atomic N adsorbed on Ru(0001) precovered with 1.3 dmbd per nm², 1.59 nm² cell, dmbd: 2,3-dimethylbutadiene / rev-vdW-DF2 / shortest N–Ru bond length between adsorbate and surface 1.92 angstrom